DFT results

Compound & Theory & Magnetic moment [μB/atom] \\
\hline
cubic perovskite BaNpO$_{3}$ & HSE06 & 0.6 \\